Calculated properties

Task: estimate the DFT (r2SCAN) result for EuAg4In8 (I4/mmm).
Answer: logarithmic volume derivative of the magnetic moment 0.00 and modulus of hydrostatic compression 59.8 GPa

Task: estimate the DFT (r2SCAN) result for Ac2ZrN2S2 (I4/mmm, no. 139).
Answer: mean Ac Bader volume 22.7 Å³, mean Zr Bader volume 10.8 Å³, mean N Bader volume 14.7 Å³ and mean S Bader volume 28.8 Å³

Q: What does DFT (r2SCAN) give for V2Ir3Pt3 (Pm, no. 6)?
A: The elastic stiffness C11 is 492 GPa, the elastic stiffness C12 is 212 GPa, the elastic stiffness C13 is 196 GPa, the elastic stiffness C22 is 520 GPa, the elastic stiffness C23 is 193 GPa and the elastic stiffness C33 is 508 GPa.

Task: estimate the DFT (r2SCAN) result for Sc3Rh2Al9 (Immm, no. 71).
Answer: average Sc Bader charge 1.48 e, average Rh Bader charge -3.22 e and average Al Bader charge 0.22 e

Task: estimate the DFT (r2SCAN) result for La2Ti4O11 (C2/c, no. 15).
Answer: B/G ratio 2.40, speed of longitudinal sound waves 6.71 km s⁻¹, transverse speed of sound 3.47 km s⁻¹, average speed of sound 3.89 km s⁻¹, Debye temperature θD 497 K and minimum lattice thermal conductivity κ_min 1.4 W/m·K

Q: What does DFT (r2SCAN) give for Ni5Al (P-62m, no. 189)?
A: The color coordinate L* is 84, the CIE a* is 0.00, the b* is 7 and the chroma C* is 7.

Task: estimate the DFT (r2SCAN) result for VPd2 (Immm, no. 71).
Answer: (ρλ)_max (worst transport axis) 16.2 ×10⁻¹⁶ Ω m²

Q: What does DFT (r2SCAN) give for La4RhPd3 (Pmm2, no. 25)?
A: The (ρλ)_max (worst transport axis) is 22.8 ×10⁻¹⁶ Ω m².

Task: estimate the r2SCAN+rVV10 result for C14H10Br2Cu2N4 (C2/c, no. 15).
Answer: E_hull 246 meV/atom, crystal binding energy relative to isolated atoms 5.07 eV/atom and density ρ 2.28 g cm⁻³

Q: What does DFT (r2SCAN) give for LaVSe3 (Pnma, no. 62)?
A: The 300 K effective density of valence-band states NV is 6e+18 cm^-3, the energy separation to the next valence band of the same spin is 0.16 eV and the energy separation between the spin-up and spin-down valence-band maxima is 0.12 eV.

Task: estimate the DFT (r2SCAN) result for Rb2Ni2PtS4 (Fmmm, no. 69).
Answer: effective electron mass in the a direction 1.4 m0, electron mass parallel to the c-axis 1.9 m0 and b-axis electron effective mass 2.0 m0

Task: estimate the DFT (r2SCAN) result for CaY2Ga9 (P4/mmm, no. 123).
Answer: PDOS(EF) of calcium 3d orbitals per eV per atom of Ca 0.39, PDOS(EF) of yttrium 4d orbitals per eV per atom of Y 0.54, PDOS(EF) of gallium 4s orbitals per eV per atom of Ga 0.12 and PDOS(EF) of gallium 4p orbitals per eV per atom of Ga 0.31

Task: estimate the DFT (r2SCAN) result for Co6NiRh (P-6m2, no. 187).
Answer: average Co Bader charge 0.12 e, average Ni Bader charge -0.17 e and average Rh Bader charge -0.57 e

Q: What does r2SCAN+U+rVV10 give for ordered Zr0.5Ti0.5Br3 (P-1, no. 2)?
A: The distance between the nearest zirconium and bromine atoms is 2.63 angstrom and the distance between the nearest titanium and bromine atoms is 2.66 angstrom.

Q: What does r2SCAN shifted to the HSE06 gap give for RbLu2CuSeS3 (Cmcm, no. 63)?
A: The refractive index na at 589 nm is 2.57, the nb(589 nm) is 2.48 and the nc(589 nm) is 2.66.

Q: What does DFT (r2SCAN) give for La5In2Sn2 (Cmce, no. 64)?
A: The plasma energy is 1.69 eV, the root mean square (RMS) electron velocity on the Fermi surface is 2.02 ×10⁵ m/s, the resistivity–mean free path product (ρλ) is 38.3 ×10⁻¹⁶ Ω m², the smallest intraband plasma frequency is 1.52 eV, the maximum Drude plasma frequency is 1.91 eV and the ρ0λ along the best axis is 29.6 ×10⁻¹⁶ Ω m².